Computed values

Within RPBE//rev-vdW-DF2, Ru(cyclo[CCHCHCHCHCH])(chd) adsorbed on Ru(10-15) (chd: 1,3-cyclohexadiene) (remark: the same calculation in rev-vdW-DF2 missed its lab check) is found to have a formation energy (against Ru(s), CH4(g) and H2(g)) of 12.93 eV.
F on O's site in amorphous InGaZnO4 of low density (5.24 g/cm³) (mean over sites, Fermi level at the conduction band minimum, against ½F2 and ½O2) was studied in r2SCAN (remark: a learned potential made the glass; not checked against measurements), where its formation energy (charge +1) equals -0.88 eV.
Within RPBE//rev-vdW-DF2, Al(acac) adsorbed on Mo(321) (acac: acetylacetonate) (remark: the same calculation in rev-vdW-DF2 missed its lab check) is found to have a formation energy (against Al(s), CH4(g), H2O(g) and H2(g)) of 3.14 eV.
NH2NH adsorbed on Rh(111) precovered with 7.9 NH per nm² (1.01 nm² cell) was studied in RPBE//rev-vdW-DF2 (remark: the same calculation in rev-vdW-DF2 missed its lab check on clean surfaces), where its formation energy (against NH3(g) and H2(g)) equals 3.43 eV and its change in adsorption energy from the clean surface (positive if weaker) equals 1.92 eV.
cyclic CH(O)CHCHCHCHCH adsorbed on the Ir(111) surface was studied in r²SCAN+rVV10//rev-vdW-DF2 (remark: the same calculation in rev-vdW-DF2 missed its lab check), where its formation energy (against H2O(g), CH4(g) and H2(g)) equals 5.49 eV.
Within r2SCAN, an O vacancy near the interface of Si4O5N2 on Si(001) (2.7 Å into the amorphous Si4O5N2 from interface 2, at a site bonded to 2 Si, Fermi level at the VBM of Si, against O2 molecules) (remark: one site in one model; a lower state of another sort isn't counted; not checked against measurements) is found to have a formation energy (charge +2) of 7.51 eV.